Simulation summary

Crystal  System  Method  Remark  Molecular adsorption energy (negative if bound) [eV]
amorphous SiO2 surface with an OH density of 4.1 nm⁻²  dicarbonyl(cyclopentadienyl)(ethyl)ruthenium adsorbed on a full inhibitor layer of (dimethylamino)trimethylsilane (bound by SiMe3(NMe2) + H* → SiC3H9* + C2H7N; 2.8 per nm²), less one molecule per cell,, 1.45 nm² of surface per supercell  r2SCAN+rVV10  not checked against measurements; one patch of a glass that a learned potential made; the slab has a lower form  -0.70